Computed values

At the DFT-r2SCAN level, Y₄Sc₃Pd₄ (Cmc2₁, orthorhombic) (nonmagnetic calculation) shows a theoretical density of 5.90 g/cm^3, a cohesive energy Ec of 4.67 eV/atom and a DOS at the Fermi level of 1.037 per eV per atom.
According to DFT-r2SCAN, NaTaN₂ (P2/c, monoclinic) has a theoretical density of 8.06 g/cm^3 and a cohesive energy Ec of 5.77 eV/atom.